DFT results

r2SCAN+U, of the electrons alone, at long wavelengths gives LiCoO2 (space group P-3m1) a refractive index anisotropy (Δn) of 0.507 and an index of refraction of 2.300.

r²SCAN gives SrPd₃As (space group P4mm) a ΔHf of -0.74 eV/atom.